An O atom (bonded to 1 In and 2 Ga; 3.45 Å from the defect) at an O vacancy holding one H (charge +1; as H on metal; the missing O was bonded to 2 Ga and 1 Zn; nearest metals Ga at 1.8 Å, Ga at 2.1 Å, Zn at 2.7 Å, In at 3.6 Å and In at 3.9 Å) in amorphous InGaZnO4 of low density (5.24 g/cm³) was studied in LAK on r2SCAN geometries (remark: such values missed their lab check; a learned potential made the glass), where its C_Q(¹⁷O) equals 2.69 MHz.